First-principles data

## V4W2NbTa2 [C2/m]
rVV10 results
electronic DOS in a window of about ±0.2 eV centered on the Fermi energy: 1.298 states/eV per atom

## NbTiSb [I4/mmm]
r2SCAN results
electronic DOS in a window of about ±0.2 eV centered on the Fermi energy: 0.669 states/eV per atom
Voigt–Reuss–Hill shear modulus: 40.16 GPa
E_VRH: 109.1 GPa
ΔE relative to I4mm: -87.18 meV atom⁻¹
ν_H: 0.358

## BiLu5Se4 [Immm]
PBEsol results
electronic DOS in a window of about ±0.2 eV centered on the Fermi energy: 0.422 states/eV per atom
Voigt–Reuss–Hill shear modulus: 32.18 GPa
E_VRH: 85.54 GPa
ν_H: 0.329
isotropic aggregate V_P: 3.527 km s⁻¹
S-wave velocity of the polycrystalline material: 1.780 km s⁻¹

## GaInPd4Nb2 [Pmmm], +6.75% shear deformation between [001] and [100]
LDA results
electronic DOS in a window of about ±0.2 eV centered on the Fermi energy: 0.661 states/eV per atom

## Ga3Se2S [Immm]
r2SCAN results
electronic DOS in a window of about ±0.2 eV centered on the Fermi energy: 0.378 states/eV per atom

## Sr2RhCdN [P4/mmm], +1% uniaxial strain along [001]
MN15-L results
electronic DOS in a window of about ±0.2 eV centered on the Fermi energy: 0.418 states/eV per atom

## PdNiCo2 [P21/m], lattice fixed to that of Co2NiCu
r2SCAN results
electronic DOS in a window of about ±0.2 eV centered on the Fermi energy: 0.895 states/eV per atom
electron spin polarization in an energy window around E_F: -74.27 %
maximum atom-resolved spin moment: 1.870 Bohr magnetons

## PbHgCu2S2Se2 [Fmm2], lattice fixed to that of Cu2HgGeS2Se2
v2-sregTM results
electronic DOS in a window of about ±0.2 eV centered on the Fermi energy: 0.146 states/eV per atom

## Bi2VZr3Ti3 [P-62m], lattice fixed to that of Hf3Zr3VBi2
HSE12 results
electronic DOS in a window of about ±0.2 eV centered on the Fermi energy: 0.756 states/eV per atom

## MoSnPtTe6 [Cm]
LDA results
electronic DOS in a window of about ±0.2 eV centered on the Fermi energy: 0.694 states/eV per atom

## Mo3Ti4 [C2/m], ε_biax = +3% in the (100) plane
HSE06 results
remark: doubtful: the average over energy may be far from the value at the Fermi level itself, and can even change the other way
electronic DOS in a window of about ±0.2 eV centered on the Fermi energy: 0.874 states/eV per atom

## CdRhCl6 [R-3]
r2SCAN results
electronic DOS in a window of about ±0.2 eV centered on the Fermi energy: 0.765 states/eV per atom

## Hg3Ru2Y [P6/mmm], lattice fixed to that of YRu2Zn3
rev-vdW-DF2 results
electronic DOS in a window of about ±0.2 eV centered on the Fermi energy: 1.079 states/eV per atom
electron spin polarization in an energy window around E_F: 3.08 %
maximum atom-resolved spin moment: 0.305 Bohr magnetons

## SrAu2Sn2 [P4/nmm]
HISS+SOC results
remark: doubtful
electronic DOS in a window of about ±0.2 eV centered on the Fermi energy: 0.346 states/eV per atom

## GaRhGd [P-62m]
r2SCAN results
electronic DOS in a window of about ±0.2 eV centered on the Fermi energy: 0.586 states/eV per atom
electron spin polarization in an energy window around E_F: -1.55 %
maximum atom-resolved spin moment: 6.839 Bohr magnetons

## BiScO2 [R-3m]
OFR2 results
electronic DOS in a window of about ±0.2 eV centered on the Fermi energy: 0.121 states/eV per atom

## MnRuIr4 [P2/m]
PBEsol+SOC results
electronic DOS in a window of about ±0.2 eV centered on the Fermi energy: 0.931 states/eV per atom
maximum atom-resolved spin moment: 1.972 Bohr magnetons
max. abs. orbital moment on a single atom: 0.076 Bohr magnetons

## FeZn2InN [P4/mmm]
HSE06 results
remark: not the ground state
electronic DOS in a window of about ±0.2 eV centered on the Fermi energy: 0.341 states/eV per atom
electron spin polarization in an energy window around E_F: -14.27 %
maximum atom-resolved spin moment: 3.187 Bohr magnetons

## Pt5ScSb [P4/mmm], under uniaxial strain of +1.2% in the [100] direction
OFR2 results
electronic DOS in a window of about ±0.2 eV centered on the Fermi energy: 0.163 states/eV per atom
elastic strain energy: 1.210 meV atom⁻¹
uniaxial stress (+ tensile, − compressive): 1.937 GPa

## InSc2O [R-3m], pressure: 4.5 GPa
MS1 results
electronic DOS in a window of about ±0.2 eV centered on the Fermi energy: 0.293 states/eV per atom
mean Fermi velocity ⟨v_F⟩: 5.113 10⁵ m/s

## Ga2Y2Ge2N [I4/mmm]
TPSS results
electronic DOS in a window of about ±0.2 eV centered on the Fermi energy: 0.387 states/eV per atom

## Al5Ta [R32]
HSE06 results
electronic DOS in a window of about ±0.2 eV centered on the Fermi energy: 0.162 states/eV per atom

## WTi2Ge2 [P4/mbm]
SOGGA results
electronic DOS in a window of about ±0.2 eV centered on the Fermi energy: 0.380 states/eV per atom

## AgCu5P [P4/mmm], +6.75% shear deformation between [110] and [001]
LDA results
electronic DOS in a window of about ±0.2 eV centered on the Fermi energy: 0.326 states/eV per atom
elastic strain energy: 8.893 meV atom⁻¹
stress in shear: 3.262 GPa